Simulation summary

C$_{11}$H$_{18}$N$_2$Sn (space group P$\bar{1}$) was studied in r2SCAN+rVV10, where its hole effective mass at 2° from [1$\bar{1}$$\bar{1}$] equals 2.8 m_e and its hole effective mass at 11° from [01$\bar{1}$] equals 44 m_e.

Within r2SCAN+rVV10, Fr$_3$Hg$_2$Cl$_2$F$_5$ (space group I4/mmm) is found to have an electron occupation of the 5d subshell per mercury atom of 9.9, a centre of gravity of the occupied Hg 5d states with respect to the top of the valence band of -4.63 eV, an electron occupation of the 3p subshell per chlorine atom of 5.6, a centre of gravity of the occupied Cl 3p states with respect to the top of the valence band of -1.59 eV, an electron occupation of the 2p subshell per fluorine atom of 5.8 and a centre of gravity of the occupied F 2p states with respect to the top of the valence band of -2.25 eV.